* cristobalite-like BPO4, under 8 GPa pressure: PBEsol on HSE06 bands + SOC (remark: doubtful) c-axis electron mobility at 300 K 215.6 cm²/(V s)